Computed values

* beta-Ga2O3 in C2/m, #12, complex formed by beryllium incorporated on the gallium sublattice and carbon incorporated on the oxygen sublattice (BeGa–CO), charge +1, at a 4-fold site of Ga, 4-fold site of Ga and a 3-fold site of O, C1 symmetry, atom: the defect's Be, with 2 O and 1 C as neighbours: r²SCAN largest principal self-force constant with all other atoms frozen 28.8 eV/Å², second-largest eigenvalue of the single-atom Hessian (all other atoms frozen) 23.2 eV/Å², on-site force constant along the softest direction (all other atoms fixed) 6.67 eV/Å²
* non-crystalline In–Ga–Zn oxide with [In]:[Ga]:[Zn] = 2:1:2, O atom (neighbours Ga at 1.81 Å (which has 4 O), Zn at 2.00 Å (4 O), In at 2.11 Å (5 O)), sample 6, generated by quenching, no defect introduced, smeared by 1 eV, energy axis anchored to the peak position measured for ZnO: LAK with a full core hole on r²SCAN geometries (remark: not checked against measurements; a learned potential made the glass) oxygen K-edge photoabsorption cross section at peak 1 of 3 1.06 Mb, O K-edge XAS peak cross-section (peak 2 of 3) 1.13 Mb, absolute height of the 3rd of 3 oxygen K-edge absorption peaks 0.36 Mb
* bare A face of InP(111) reconstructed with 2×2 periodicity, reaction GaCl3(g) → GaCl2* + Cl* (dissociative adsorption; GaCl2 goes to the P atom and Cl to the In atom) at two bonded surface atoms (bare In and bare P), lateral cell area of 1.80 nm²: RPBE//r²SCAN+rVV10 (remark: not checked against measurements) adsorption energy before reaction, E(adsorbed) − E(separated) -1.00 eV, reaction energy for the lowest-energy site found, from separated reactants to product 0.65 eV
* AlH(CH3)I adsorbed on Al/Cu-terminated θ-CuAl2(101): rev-vdW-DF2 (remark: this method missed its lab check) energy of adsorption (negative = exothermic) -1.65 eV, ΔE_f [Al(s), CH4(g), HI(g), H2(g) reference] -1.55 eV
* reaction SiH3CH3* → CH3* + SiH3* on Si-terminated NiSi2(111) whose surface already holds 5.2 CH2CHCH2 per nm², lateral cell area: 1.15 nm²: optB88-vdW//rev-vdW-DF2 (remark: not checked against measurements; the surface itself rearranges; the layer has a lower arrangement that the search missed; the search may have missed a lower arrangement of the layer) energy of reaction with all species adsorbed separately 0.20 eV
* bare NiSi(010), in the setting Pnma, whose b is the shortest axis, C atom (bonded to 3 H and Al) of intact adsorbed AlMe2(OiPr), coverage 0.44 per nm²: RPBE ΔSCF on r²SCAN+rVV10 geometries (remark: its lab check passed, but had no case like this; the thin slab distorts; the surface is metastable, as it has a lower form; at best metastable, as a reacted form is lower) binding energy of the C 1s photoemission line (zero at the Fermi level, calibrated using one measured line) 283.52 eV
* MgZnO2 (Pmc21) with Mo on 3.12% of the Zn sites (6.6×10²⁰ cm⁻³), ordered alloy, periodic array of neutral dopants, at the undoped r2SCAN lattice, site symmetry 1, no spin-orbit coupling: LAK on r²SCAN geometries (remark: not checked against measurements; another form is close in energy, and other methods may prefer it) VBM shift upon doping, with host-core alignment -0.011 eV, VBM spectral weight 90 %, proportion of the VBM wavefunction residing on Mo 0.0 %, VBM exchange splitting ΔE_ex (minority − majority) 0.002 eV, ΔE_C on doping (host-core aligned) 0.024 eV, unfolded spectral weight of the conduction band minimum 78 %
* non-crystalline In–Ga–Zn oxide with [In]:[Ga]:[Zn] = 1:4:1, O atom (bonded to 1 In and 3 Ga at 1.84 to 2.61 Å), melt-quench model no. 6, without defects: r²SCAN with semicore states (remark: such values missed their lab check; a learned potential made the glass) C_Q(¹⁷O) 3.21 MHz
* clean (0001) surface of β-Si3N4, C atom (in C5MoO5; bonded to O and Mo, and to N of the surface; C-O 1.27 Å, C-Mo 2.06 Å, C-surface N 1.44 Å) of reacted Mo(CO)6 (split into C5MoO5 (on N and Si) and CO (on N and Si)), 0.67 nm⁻² coverage: HSE06 ΔSCF on r²SCAN+rVV10 geometries (remark: its lab check passed, but had no case like this; the surface is metastable, as it has a lower form; other products may be lower; less sure, as electrons probably drifted into a level that the hole pulls down) E_B(C 1s) (adsorbate-free surface E_vac = 0, calibrated to one experimental line) 293.00 eV
* diamond-cubic Ge, complex formed by boron at a substitutional site and antimony at a substitutional site (BGe–SbGe), at the measured lattice, charge 0, C3v symmetry, local vibrational mode: the 2nd highest of 2, mainly a stretch of Sb-B: RPBE vibrational wavenumber in the harmonic approximation using a cell with 64 sites and a single k point 488 cm^-1
* the reaction CH3CH(CH3)OH* → CH3C(CH3)OH* + H* on Ru(0001) precovered with 9.8 O per nm², 1.02 nm² cell: harmonic transition-state theory on RPBE//rev-vdW-DF2 (remark: the barrier may be too high, as the path starts above the reactants' lowest state; the barrier may be too low, as DFT didn't follow the whole path; may be too fast, as any rise to the separated fragments isn't counted) lg(k_fwd/s⁻¹) at 200 °C -4.8, lg(k_fwd/s⁻¹) at 300 °C -1.7, lg(k_fwd/s⁻¹) at 400 °C 0.6, log10(reaction probability per collision from the gas) at 300 °C, site blocking by the layer ignored -16.6
* alpha-quartz GeO2 in P3121, Al on Ge's site next to Si on Ge's site, charge -1: r²SCAN (remark: such values missed their lab check) O 1s BE(defective) − BE(pristine), initial state only, single atom, higher-valued of 2 kinds of site at 2.9 Å from the defect centre -0.88 eV, O 1s E_B(defective) − E_B(pristine) in the initial-state picture for an atom 3.5 Å from the defect centre -0.56 eV, Ge 2p E_B(defective) − E_B(pristine) in the initial-state picture for an atom 3.5 Å from the defect centre -0.51 eV, Ge 2p E_B(defective) − E_B(pristine) in the initial-state picture for an atom 3.6 Å from the defect centre -0.97 eV, Ge 2p binding energy shift from the defect-free crystal in the initial-state approximation, for one atom 3.8 Å from the defect centre (lower value of 2 site types at this distance) -0.98 eV, Ge 2p BE(defective) − BE(pristine), initial state only, single atom, higher-valued of 2 kinds of site at 3.8 Å from the defect centre -0.48 eV
* gas-phase protolysis Hf(N(CH3)2)4 + (CH3)2NNH2 → Hf(CH3N(CH3)NH)(N(CH3)2)3 + HN(CH3)2: transition-state theory with Eckart tunneling on ωB97M-V//ωB97X-D3(BJ) (remark: this method missed its lab check on rates; overstated, as the saddle lies below the reactants) common logarithm of the limiting high-pressure reaction probability per collision at 100 °C -4.4, common logarithm of the limiting high-pressure reaction probability per collision at 200 °C -5.0, common logarithm of the limiting high-pressure reaction probability per collision at 300 °C -5.3, common logarithm of the limiting high-pressure reaction probability per collision at 400 °C -5.5
* polar orthorhombic (Pca21) Hf0.5Zr0.5O2 with Al on 6.25% of the cation sites and Ta on 6.25% of the cation sites, (001) film at -2% biaxial strain, one quasi-random Hf14Zr14Al2Ta2O64 cell, uniform polarization reversal through the tetragonal structure: r²SCAN+rVV10 (remark: this method missed its lab check; the tetragonal structure is distorted; real films switch at far lower fields) E_c (intrinsic, max. path slope, forward) 15.2 MV/cm, backward-switching intrinsic E_c, from the steepest gradient of the energy–polarization path 18.0 MV/cm
* bare m-HfO2(001) surface, F atom (bonded to C; F-C 1.43 Å; one of 2 alike) of intact adsorbed hexafluorobutadiene, 0.95 nm⁻² coverage: PBEsol ΔSCF on r²SCAN+rVV10 geometries (remark: its lab check passed, but had no case like this; the surface is metastable, as it has a lower form; at best metastable, as a reacted form is lower; a bond of the surface opens) E_B(F 1s) (adsorbate-free surface E_vac = 0, calibrated to one experimental line) 691.37 eV
* zinc-blende GaAs in F-43m, #216, complex formed by arsenic on the gallium site and carbon incorporated on the arsenic sublattice (AsGa–CAs), ground-state structure at each charge state q: HSE06 (+1/0) level relative to the valence band maximum 0.71 eV, pressure coefficient of the (+1/0) transition level relative to the valence band maximum 22 meV/GPa, pressure coefficient of the depth of the (+1/0) charge transition level below the conduction band edge 95 meV/GPa